Calculated properties

| Formula | Space group | System | Method | Remark | Result |
|---|---|---|---|---|---|
| MgAgZn₂ | I4̄m2 | (100) slab, 6.1 Å film | r2SCAN+D3(BJ) | doubtful: the cell's symmetry or starting geometry may have kept it from a lower structure | E_vac − EF 4.08 eV |
| ordered In₀.₆Al₀.₁Ga₀.₃P | Pm | - | PBEsol | - | directionally averaged hole effective mass (harmonic mean) 0.174 mₑ; mixing energy relative to In₃Al₂P₅ and In₃Ga₂P₅ in the R3m structure 0.308 meV/atom |
| Ti3Sn | Pm-3m | Bi substituting for Ti, 1 in 24 | rVV10 | doubtful: it includes the strain energy of another functional's geometry | energy of substitution 1.07 eV |
| NaCl-type silver monofluoride | - | - | LDA | - | mean density of states in a window of roughly ±0.2 eV centred on EF 0.651 states/eV per atom; avg. Fermi velocity vF 1.884 10⁵ m/s |
| ordered Zr₀.₂₅Ti₀.₇₅N | I4/mmm | C(N) (next to 4 Ti and 2 Zr), 1 in 16 | PBEsol | - | mean density of states in a window of roughly ±0.4 eV centred on EF 0.403 states/eV per atom |
| FeRh5Ga4 | P4/mmm | (110) surface, 4.2 Å film | PBEsol+DMFT | - | largest long-lived d-shell local moment in the paramagnetic state 2.937 μB; largest instantaneous d-shell moment m_inst 3.070 μB |
| La₃CoAl₃Sn₂ | P31m | V(Al)[0], 27-atom cell | PBEsol | - | mean density of states in a window of roughly ±0.4 eV centred on EF 0.571 states/eV per atom |
| TiMo₂Ga₂ | P4/mbm | (100) slab, 6.7 Å film | r2SCAN+SOC | - | mean density of states in a window of roughly ±0.2 eV centred on EF 0.811 states/eV per atom |